{"formula": "trimolybdenum silicide", "sg": "Pm-3n", "case": "V_Si–B complex", "xc": "DFT (r2SCAN)", "remark": "not checked against measurements", "log10 of the vacancy concentration per host atom required to trap 50% of the B at 100 °C": -71.8, "log10 of the vacancy concentration per host atom required to trap 50% of the B at 400 °C": -39.9, "log10 of the vacancy concentration per host atom required to trap 50% of the B at 800 °C": -25.2}
{"formula": "Fe", "sg": "Im-3m", "case": "B trapped at a vacancy, ferromagnetic", "xc": "PBEsol on rescaled RPBE geometries", "remark": "not checked against measurements", "log10 of the vacancy concentration per host atom required to trap 50% of the B at 100 °C": -40.2, "log10 of the vacancy concentration per host atom required to trap 50% of the B at 400 °C": -22.7, "log10 of the vacancy concentration per host atom required to trap 50% of the B at 800 °C": -14.7}
{"formula": "cobalt monosilicide", "sg": "P2_13", "case": "V_Co–B complex", "xc": "DFT (r2SCAN)", "remark": "not checked against measurements", "log10 of the vacancy concentration per host atom required to trap 50% of the B at 100 °C": -7.4, "log10 of the vacancy concentration per host atom required to trap 50% of the B at 400 °C": -4.7, "log10 of the vacancy concentration per host atom required to trap 50% of the B at 800 °C": -3.5}